{"compound": "C54 TiGe2", "space_group": "Fddd", "method": "DFT-PBEsol", "computed band gap [eV]": 0.0, "measured": "band gap = 0 eV (metallic, no gap)"}
{"compound": "TaWSe", "space_group": "P4/nmm", "method": "optB86b-vdW", "density [g/cm³]": 13.36, "energy above competing phases [meV/atom]": 182, "states at Fermi level [per eV per atom]": 0.56}
{"compound": "Sr2N", "space_group": "P-3m1, No. 164", "method": "optB86b-vdW", "volume [Å³/atom]": 29}
{"compound": "CaSn3S4", "space_group": "R-3m, No. 166", "method": "DFT-r2SCAN", "net magnetic moment [μB/atom]": 0.0}
{"compound": "BaSiF6", "space_group": "R-3m, No. 166", "method": "DFT-r2SCAN", "formation energy [eV/atom]": -3.8, "measured": "formation enthalpy = -2894 kJ/mol (298 K)"}
{"compound": "diamond (C)", "method": "r2SCAN+rVV10", "bulk modulus [GPa]": 454, "measured": "bulk modulus = 440 GPa (diamond)"}
{"compound": "NaSc3S4", "space_group": "R-3m, No. 166", "method": "DFT-r2SCAN", "net magnetic moment [μB/atom]": 0.0}
{"compound": "ordered Mg0.5Cd0.5Sb2", "space_group": "F222, No. 22", "system": "temperature: 600, bands: hse06, carriers: holes, doping: 19", "method": "perturbation theory (r2SCAN)", "electronic permittivity, as AMSET was given it": 15.3}
{"compound": "Sc2AsSe", "space_group": "R-3m, No. 166", "system": "spin-orbit: if heavy", "method": "phonons alone in r2SCAN, at 300 K", "phonon-limited resistivity at 300 K in r2SCAN, with any correction for spin-orbit coupling [μΩ cm]": 18.94, "mean free path of electrons at 300 K in r2SCAN, with any correction for spin-orbit coupling [nm]": 8.2}
{"compound": "ThOTe", "space_group": "P4/nmm", "method": "r2SCAN+rVV10", "formation energy [eV/atom]": -2.9}
{"compound": "ScBO3(001)", "space_group": "P21/c, No. 14", "method": "DFT-r2SCAN", "surface energy [J/m2]": 1.1}
{"compound": "La2HPO2", "space_group": "Imm2", "method": "r2SCAN+D4", "formation energy [eV/atom]": -2.5}